Calculated properties

ZrAgZn4 (space group F-43m) by MACE-MPA-0 (machine-learned potential) => softest optical mode frequency at q = 0 (negative if unstable) 49.32 1/cm
SrAg5 (space group F-43m) by DFT-LDA => softest optical mode frequency at q = 0 (negative if unstable) 62.94 1/cm